We ran r2SCAN on a (11-20)-oriented surface of ordered Ga0.4Al0.6As (Cm) (6.0 Å slab) and found that its ionization potential is 5.50 eV.